Calculations on the initial uptake of MoOCl4 with no inhibitor on TiN(111) bearing a full monolayer of O on the next N sites, one third of them capped with H, vs. amorphous SiO2 at 4.1 OH/nm² (p_precursor = 10 Pa) with transition-state theory on rev-vdW-DF2//r2SCAN+rVV10 (no better than guessing on published processes) (remark: this method missed its lab check on sticking probabilities; first steps on ideal surfaces, not a film's selectivity; one patch of a glass that a learned potential made; the slab has a lower form; this approach missed its lab check on selectivity) yield a log10 of the uptake rate on oxidised TiN over that on SiO2 (250 °C) of 2.3, a log10 of the uptake rate on oxidised TiN over that on SiO2 (400 °C) of 2.9 and a log10 of the uptake rate on oxidised TiN over that on SiO2 (550 °C) of 3.2.